rhombohedral BaTiO3, Mn at the Ba position | r²SCAN | manganese Bader net charge at a total defect charge of +4 2.05 e | manganese Bader net charge at a total defect charge of +1 1.70 e
α-As2Te3 (C2/m), Mn in an interstitial position | r2SCAN+rVV10 | manganese Bader net charge at a total defect charge of +2 0.96 e | manganese Bader net charge at a total defect charge of 0 0.88 e
MgZn7Se8 (F-43m), interstitial Mn, an ordered alloy | r²SCAN | manganese Bader net charge at a total defect charge of +2 1.05 e | manganese Bader net charge at a total defect charge of +1 0.84 e
indium antimonide InSb, Mn in an interstitial position | r2SCAN+rVV10 | manganese Bader net charge at a total defect charge of +2 0.83 e
MnCl2(10-14) facet, top Mn atom (originally bonded to 5 Cl) carrying 2 I (the surface has 2 Cl fewer), cell area 1.58 nm² | r2SCAN+rVV10 | atomic charge of Mn from Bader analysis 1.30 e | sum of the Bader charges of the ligands -1.11 e | Mn atom outward displacement 0.12 Å | length of the shortest bond between Mn and a surface atom 2.43 Å | number of surface atoms still bonded to the Mn atom 3